{"compound": "titanium monosilicide (TiSi)", "space_group": "Cmmm, #65", "method": "RPBE", "average volume per atom [Å³ per atom]": 14.9}
{"compound": "ordered CuSe0.5Te0.5", "space_group": "P-6m2, #187", "system": "ε_[0001] = -1.6%, uniaxial", "method": "PET-OMAD-S (machine-learned potential)", "average volume per atom [Å³ per atom]": 18.1}